Formula  Space group  Functional  Remark  E_form [eV per atom]
LiLaPd  P-62m  LAK  doubtful: it includes the strain energy of another functional's geometry  -0.52